Calculated properties

| Compound | Space group | System | Theory | Remark | Result | observed |
|---|---|---|---|---|---|---|
| ordered Si0.5Sn0.5 | Fm-3m | - | SCAN | - | mean density of states in a window of roughly ±0.2 eV centred on EF 0.503 states/eV per atom; average vF 13.24 10⁵ m/s | - |
| TaCo2 | Fd-3m | (111) biaxial strain, ε = -0.5% | PBEsol | - | mean density of states in a window of roughly ±0.2 eV centred on EF 1.351 states/eV per atom; spin polarisation in the vicinity of the Fermi level -18.44 %; highest spin moment of any atom 0.343 μ_B; strain energy 1.346 meV/atom | - |
| Fe3Co3Ga2C | P4mm | - | PBE | - | mean density of states in a window of roughly ±0.2 eV centred on EF 0.659 states/eV per atom; spin polarisation in the vicinity of the Fermi level -63.51 %; highest spin moment of any atom 2.313 μ_B | - |
| Ga2Se2Te | - | two-dimensional (2D) nanosheet | r2SCAN | - | mean density of states in a window of roughly ±0.2 eV centred on EF 0.243 states/eV per atom | - |
| SnPb5Si2 | P3m1 | - | r²SCAN+SOC | - | mean density of states in a window of roughly ±0.2 eV centred on EF 0.200 states/eV per atom | - |
| InGaSbAs3 | P3m1 | in the unit cell of InGaAlAs3 | WC | - | mean density of states in a window of roughly ±0.2 eV centred on EF 0.486 states/eV per atom | - |
| NbWAl6 | Cmmm | - | WC+SOC | - | mean density of states in a window of roughly ±0.2 eV centred on EF 0.395 states/eV per atom | - |
| AuAgSn2 | P-3m1 | - | PBE | - | mean density of states in a window of roughly ±0.2 eV centred on EF 0.387 states/eV per atom; average vF 9.990 10⁵ m/s | - |
| ordered Si0.5Ge0.3Sn0.2 | R3m | - | r2SCAN | - | mean density of states in a window of roughly ±0.2 eV centred on EF 0.173 states/eV per atom | - |
| WMoN | R3m | under an applied pressure of 4.5 GPa | PBEsol | - | mean density of states in a window of roughly ±0.2 eV centred on EF 0.542 states/eV per atom; average vF 4.101 10⁵ m/s | - |
| SiC | P-6m2 | - | GFN1-xTB (tight binding) | - | mean density of states in a window of roughly ±0.2 eV centred on EF 0.403 states/eV per atom; average vF 5.711 10⁵ m/s; energy relative to zinc blende 1372 meV/atom | - |
| TiGe | P63/mmc | - | PBEsol | - | mean density of states in a window of roughly ±0.2 eV centred on EF 0.289 states/eV per atom; average vF 3.071 10⁵ m/s | - |
| BaSnO2S | P4/mmm | - | PBE | doubtful | mean density of states in a window of roughly ±0.2 eV centred on EF 0.096 states/eV per atom | - |
| CdTi4P4S | I4/mmm | at 16 GPa | TPSS | - | mean density of states in a window of roughly ±0.2 eV centred on EF 0.546 states/eV per atom | - |
| HfVSi4 | Amm2 | - | r2SCAN | - | mean density of states in a window of roughly ±0.2 eV centred on EF 0.549 states/eV per atom | - |
| PtSbTe3 | R-3m | - | rev-vdW-DF2 | - | mean density of states in a window of roughly ±0.2 eV centred on EF 0.503 states/eV per atom | - |
| TaNi2 | I4/mmm | at 9 GPa | r2SCAN | - | mean density of states in a window of roughly ±0.2 eV centred on EF 0.387 states/eV per atom; average vF 4.596 10⁵ m/s | - |
| L12 TiPd3 | - | in the unit cell of TiZn3 | rSCAN | doubtful | mean density of states in a window of roughly ±0.2 eV centred on EF 0.328 states/eV per atom; average vF 2.579 10⁵ m/s | - |
| IrPtP2F2 | P3m1 | under an applied pressure of 1.5 GPa | LDA (VWN) | - | mean density of states in a window of roughly ±0.2 eV centred on EF 0.552 states/eV per atom | - |
| FeCoPdCu | Pmmm | (001) biaxial strain, ε = -1.5% | PBEsol | - | mean density of states in a window of roughly ±0.2 eV centred on EF 0.808 states/eV per atom; average vF 2.849 10⁵ m/s; spin polarisation in the vicinity of the Fermi level -60.96 %; highest spin moment of any atom 2.892 μ_B; strain energy 5.116 meV/atom; average in-plane stress (tensile positive) -4.759 GPa | - |
| W4Nb | R-3m | - | PBE | - | mean density of states in a window of roughly ±0.2 eV centred on EF 0.392 states/eV per atom | - |
| ZrNb2N3 | Immm | - | WC | - | mean density of states in a window of roughly ±0.2 eV centred on EF 0.387 states/eV per atom | - |
| Co3Ag | P-6m2 | in the unit cell of Co3Pd | r2SCAN | - | mean density of states in a window of roughly ±0.2 eV centred on EF 0.759 states/eV per atom; average vF 3.366 10⁵ m/s; spin polarisation in the vicinity of the Fermi level -66.49 %; highest spin moment of any atom 1.907 μ_B | - |
| InAlO3 | Pm-3m | under an applied pressure of 6 GPa | PBE | - | mean density of states in a window of roughly ±0.2 eV centred on EF 0.237 states/eV per atom | - |
| ordered In0.25Al0.75As | P2/m | under an applied pressure of 2.5 GPa | PBEsol | - | mean density of states in a window of roughly ±0.2 eV centred on EF 0.275 states/eV per atom | - |
| Mn3ZnN | Pm-3m | (001) biaxial strain, ε = -3% | PBEsol | - | mean density of states in a window of roughly ±0.2 eV centred on EF 0.816 states/eV per atom; spin polarisation in the vicinity of the Fermi level -13.89 %; highest spin moment of any atom 1.198 μ_B; strain energy 37.13 meV/atom; average in-plane stress (tensile positive) -19.62 GPa | unstrained Mn3ZnN (cubic, Pm-3m): ordered moment = 0.617 μB (for Mn, 4.2 K, Mn I site) |
| Hg2Sn | Fm-3m | - | PBEsol | - | mean density of states in a window of roughly ±0.2 eV centred on EF 0.358 states/eV per atom; average vF 10.57 10⁵ m/s; elastic modulus C11 47.54 GPa; elastic modulus C12 44.06 GPa; elastic modulus C44 -1.29 GPa | - |
| RhCu2Al | P2/m | on the lattice of NiCu2Al | WC | - | mean density of states in a window of roughly ±0.2 eV centred on EF 0.403 states/eV per atom; average vF 5.440 10⁵ m/s | - |
| Sr2HfRuO6 | I4/m | on the lattice of Sr2TiRuO6 | PBEsol | - | mean density of states in a window of roughly ±0.2 eV centred on EF 0.253 states/eV per atom; spin polarisation in the vicinity of the Fermi level -86.79 % | - |
| ThSi2 | I41/amd | - | r²SCAN+SOC | - | mean density of states in a window of roughly ±0.2 eV centred on EF 0.649 states/eV per atom | - |
| Y2WN2O2 | P-6m2 | at 2.5 GPa | r2SCAN | - | mean density of states in a window of roughly ±0.2 eV centred on EF 0.326 states/eV per atom | - |
| NbPtSi | F-43m | - | LDA | - | mean density of states in a window of roughly ±0.2 eV centred on EF 1.296 states/eV per atom; average vF 2.341 10⁵ m/s | - |